First-principles data

r2SCAN+rVV10 run on polar orthorhombic (Pca21) Hf0.5Zr0.5O2 with S on 3.12% of the anion sites, σ = 0, single SQS configuration, Hf16Zr16O62S2 finished: ECN(S) = 3.4, average bond length of S = 2.479 angstrom